RPBE//rev-vdW-DF2 gives the reaction CH3NH* → CH3* + NH* on Al/Sc-terminated Al3Sc(111) (remark: not checked against measurements) a reaction energy for separately adsorbed reactants and products of -0.73 eV. rev-vdW-DF2 gives the reaction Al(EtCp)(CH3)* → Al(EtCp)* + CH3* on Al/Ni-terminated NiAl(110) (remark: this method missed its lab check) an intrinsic activation energy of the surface step, from the adsorbed reactant of 0.30 eV. r2SCAN+rVV10 predicts that rutile-structured TiO2 ((110) film at -3% biaxial strain, space group Imma) (remark: not checked against measurements; functionals give different space groups) has an average Ti bond length of 1.913 Å, a minimum bond length around Ti of 1.839 Å, an effective coordination number (ECoN) of Ti of 5.7, a maximum Ti displacement from the ideal position of 0.21 Å and a maximum O displacement from the ideal position of 0.05 Å. PBEsol ΔSCF on r2SCAN+rVV10 geometries gives a surface Ru atom (bonded to 6 Al and 4 Ru, and to N of the adsorbate; 0.2 Å above the adsorbate-free surface's top heavy atom) beside intact adsorbed NMe3 on bare RuAl(110) (coverage 1.00 per nm²) (remark: its lab check passed, but had no case like this; its calibration, in a metal, may not carry over) a Ru 3d5/2 BE (vs. EF, one-point calibration to experiment) of 278.87 eV. PBEsol + transition-state theory with r2SCAN vibrations gives Al on Pt's site paired with one Pt vacancy in Al1 Pt1 (P2_13) (remark: the same calculation in r2SCAN missed its lab check on diffusion in compounds) a log₁₀ of the defect's own diffusivity (cm²/s, not multiplied by defect concentration) at 300 °C of -23.8. harmonic transition-state theory on optB88-vdW//rev-vdW-DF2 predicts that the reaction SiFN(CH3)2* → SiN(CH3)2* + F* on Si-terminated tetragonal WSi2(112) (remark: the same calculation in rev-vdW-DF2 missed its lab check on barriers) has a lg(k_fwd/s⁻¹) at 200 °C of 5.3, a lg(k_fwd/s⁻¹) at 300 °C of 6.8, a lg(k_fwd/s⁻¹) at 400 °C of 7.8 and a log₁₀(k_−1/s⁻¹), reverse step, per site with θ = 1 for each reacting adsorbate, T = 300 °C of 4.5. PBEsol ΔSCF on r2SCAN+rVV10 geometries gives a surface W atom (bonded to H and 10 W; level with the adsorbate-free surface's top heavy atom; one of 2 alike) beside reacted PH3 (split into HP (on W) and 2 × H (on W)) on W(110) (clean surface) (coverage 0.88 per nm²) (remark: its lab check passed, but had no case like this; other products may be lower) a W 4f7/2 BE (vs. EF, one-point calibration to experiment) of 31.21 eV and a W 4f7/2 binding energy shift relative to the substrate peak of -0.18 eV. ωB97M-V//ωB97X-D3(BJ) gives the gas-phase dissociation Mg(OH)(OMe)⁺ → Mg(OH)⁺ + OCH3 (remark: not checked against measurements) an energy change on dissociation at 0 K of 2.17 eV. r2SCAN gives a Ga atom (bonded to 4 O; 3.33 Å from the defect) at an O vacancy holding one H (charge +1; as H on metal; the missing O was bonded to 2 In and 1 Ga; nearest metals Ga at 1.9 Å, In at 2.0 Å, In at 2.4 Å, Ga at 3.3 Å and Zn at 3.4 Å) in InGaZnO4 (amorphous, quench rate = 3 K/ps) (remark: such values missed their lab check; a learned potential made the glass) a ⁷¹Ga NMR quadrupolar coupling parameter C_Q of -15.5 MHz and an EFG asymmetry parameter η of 0.62. r2SCAN + defect scattering theory predicts that an interstitial argon atom in Co1 Si2 (Fm-3m) (remark: not checked against measurements; a host atom left its site as it relaxed; may depend on the cell's size) has a specific residual resistivity (dilute limit) of 21.7 μΩ cm per at.%. r2SCAN-D4//ωB97X-D3(BJ) predicts that the gas-phase ion-pair formation e⁻ + YH(vinyl)2 → Y(vinyl)2⁺ + H⁻ + e⁻ (remark: not checked against measurements) has a thermodynamic threshold energy at 0 K of 7.60 eV. scalar-relativistic ωB97M-V gives the isolated neutral Rh–I diatomic system (lowest electronic state found, head-on collision, by centre-of-mass energy) (remark: not checked against measurements) a distance of closest approach at 1000 eV of 0.718 Å and a distance of closest approach at 3000 eV of 0.518 Å.